Computed values

Be4Cu9Mg8 [P1], (001)-oriented surface, slab: large by r2SCAN => meta-GGA (r2SCAN) adsorption energy for *Cl -2.16 eV, E_ads of OH (r2SCAN) -2.15 eV, difference in adsorption energy (Cl minus OH) at the r2SCAN level -0.01 eV
Bi4InMg5 [P-3m1], (0001)-oriented surface, slab: large by r2SCAN => meta-GGA (r2SCAN) adsorption energy for *Cl -1.14 eV
Ti5S8 [C2/m], (110)-oriented surface, slab: large by r2SCAN => meta-GGA (r2SCAN) adsorption energy for *Cl -0.93 eV, E_ads of OH (r2SCAN) -0.63 eV, difference in adsorption energy (Cl minus OH) at the r2SCAN level -0.30 eV
Bi7Mg8 [P-3m1], (0001)-oriented surface, slab: large by r2SCAN => meta-GGA (r2SCAN) adsorption energy for *Cl -1.16 eV
BeTiC [P63/mmc], (10-14)-oriented surface, slab: large by r2SCAN => meta-GGA (r2SCAN) adsorption energy for *Cl -2.85 eV, E_ads of OH (r2SCAN) -2.83 eV, difference in adsorption energy (Cl minus OH) at the r2SCAN level -0.02 eV
Sn2Al7Ni8 [P-3m1], (0001)-oriented surface, slab: large by r2SCAN => meta-GGA (r2SCAN) adsorption energy for *Cl -0.41 eV
Ni12Ge4BTe7 [R3m], (0001)-oriented surface, slab: large by r2SCAN => meta-GGA (r2SCAN) adsorption energy for *Cl -1.43 eV, E_ads of OH (r2SCAN) -1.79 eV, difference in adsorption energy (Cl minus OH) at the r2SCAN level 0.37 eV
BeTiSi [Pnma] by r2SCAN (remark: −2.37 eV on another face) => meta-GGA (r2SCAN) adsorption energy for *Cl -1.54 eV